Calculations on interstitial H in the GeO2/Ge(001) interface region (6.3 Å into the Ge from interface 1, bonded to 2 Ge at charge +1, bonded to 1 Ge at charge -1) with HISS (remark: one site in one model; a metastable level in HSE06; the same calculation in HSE06 missed its lab check) yield a defect level (+1/0) above EV of germanium of 0.84 eV.